First-principles data

Calculations on substitutional Zn complexed with a Cu interstitial in Si-I (charge 0, spin 1/2, about Cs symmetry, nucleus: Si with 4 Si at 2.35 to 2.36 Å, 3.86 Å from the atom with the most spin, mean of 2 alike) with r2SCAN on HSE06 geometries (remark: the isotropic part lacks core polarization) yield an isotropic hyperfine constant a(²⁹Si) of -12.0 MHz and a silicon-29 dipolar hyperfine coupling constant (A∥ − A$_{iso}$)/2 of -3.62 MHz.